DFT results

formula; space group; case; functional; remark; result
orthorhombic Cu2Tl2GeTe4; Fmm2; -; DFT-HSE06; -; volume 28.4 Å³ per atom
hexagonal InZr5; P-62m; Hf on the Zr site (Hf_Zr) (next to 2 In and 10 Zr), 1-in-30 replacement; DFT-HSE06; -; density of states within about 0.4 eV of the Fermi level 0.630 states/eV per atom
tetragonal NbHfO4; P-421m; P on the O site (P_O) (next to 2 Hf and 1 Nb), 1-in-16 replacement; SOGGA; -; density of states within about 0.4 eV of the Fermi level 0.386 states/eV per atom
tetragonal Fe2WV; P4/mmm; -; PET-OMat-S (machine-learned potential); -; bulk modulus 246 GPa
tetragonal Pd5PtAs; P4/mmm; Al on the As site (Al_As), 1-in-4 replacement; DFT-r2SCAN; -; density of states within about 0.4 eV of the Fermi level 0.768 states/eV per atom
NbC; P63/mmc; neutral Nb vacancy (site 1 of 2), 48-atom cell, Nb-rich; rev-vdW-DF2; doubtful: it includes the strain energy of another functional's geometry; defect formation energy 4.95 eV
trigonal Ga3P2As; P3m1; neutral Ga interstitial (Ga_i), 48-atom supercell, elemental reference states; DFT-PBEsol; doubtful; defect formation energy 2.45 eV
TaNb5Ru6; Immm; -; DFT-PBEsol; -; "density of states within about 0.4 eV of the Fermi level 0.714 states/eV per atom; shear modulus (Hill average) 89.47 GPa; Young's modulus (Hill average) 240.5 GPa; Poisson's ratio (Hill average) 0.344; longitudinal speed of sound in a polycrystal 5.800 km/s; transverse speed of sound in a polycrystal 2.827 km/s"
tetragonal BiCa4Te2Br; I4/mmm; -; GAM; doubtful; mean electron mass 0.35 electron masses
orthorhombic ordered InAs0.5Sb0.5; Pmc21; (110)-oriented surface, 3.9 Å thick film; TM; -; electron affinity 3.58 eV
trigonal Co2Ru3Mo2; P3m1; Ti on the Mo site (Ti_Mo) (site 1 of 4), Ti doping level: 8.33%; DFT-PBEsol; -; "density of states within about 0.4 eV of the Fermi level 1.080 states/eV per atom; spin polarisation near the Fermi level -5.55 %; net spin moment of the cell 11.68 μB; largest spin moment on one atom 1.506 μB"
Zr2MoN3; C2/m; (100) surface, 5.7 Å film; DFT-HSE06; -; calculated band gap 0.00 eV
La2Cu2SO3; R-3m; -; MACE-MPA-0 (machine-learned potential); -; energy of formation -1.92 eV per atom
orthorhombic ordered PbS0.75Se0.25; Fmm2; -; DFT-PBEsol; -; "lattice constant a 8.444 Å; lattice constant b 11.87 Å; lattice constant c 8.445 Å"
Ba2Pd4Sn3Bi; C222; -; DFT-PBEsol; -; "lattice constant a 6.783 Å; lattice constant b 6.785 Å; lattice constant c 10.55 Å"
K2NaScF6; -; (100) film, about 12 Å thick; DFT (LDA); -; ionization potential 7.06 eV